When SrZn2GaSn [Imm2, orthorhombic] is calculated with DFT-PBEsol (remark: without LO-TO splitting), the highest Γ-point phonon frequency is 226 cm^-1.
We ran DFT-r2SCAN on Ta3W2Co [P4/mmm] (remark: without LO-TO splitting) and found that its highest Γ-point phonon frequency is 222 cm^-1.